DFT results

When an Al dangling bond (backed by three N) with Ge in place of the Al near the interface of Si3N4 on the polar faces of Al0.25Ga0.75N (0.7 Å into the Al0.25Ga0.75N from interface 1, the metal face, (0001), of Al0.25Ga0.75N against Si3N4) is calculated with HSE06 hybrid DFT (remark: one site in one model; shallow levels aren't counted; the defect moves or rebonds away from this site), the stable charge state at the VBM of Al0.25Ga0.75N is 2 e and the q (EF at Al0.25Ga0.75N CBM) is 0.00 e.